an O vacancy with added 2 H near the interface of Al2O3 on GaN(0001), 0.8 Å into the amorphous Al2O3 from interface 1, the Ga face, (0001), of GaN against Al2O3 by HSE06 hybrid DFT (remark: one site in one model; a metastable level; the passivant doesn't stay bonded at the defect; this method missed its lab check) => Et − Ev (+3/+2), GaN 0.02 eV